| Formula | Symmetry | Functional | Remark | Energy of mixing from Cr2B and V2B in the I4/mcm structure [meV/atom] |
|---|---|---|---|---|
| VCr3B2 | Fmm2, No. 42 | RPA@r2SCAN | doubtful: the cell and its end members may not have kept one structure | -3.359 |